Computed values

Compound & Space group & Theory & Result \\
\hline
CsPO3 & Pnma & r2SCAN & splitting of the top two valence bands 0.00 eV \\
monoclinic Dy5S7 & C2/m & r2SCAN & B_0 85 GPa \\